First-principles data

We ran r²SCAN on ordered SnSe0.5S0.5 (P21/m) and found that its atomic volume is 26.6 Å3/atom.